At the r²SCAN with spin-orbit coupling level, HgCd3Te4 [P-43m] shows a valley splitting at the valence band maximum (r2SCAN) of 0.000 meV.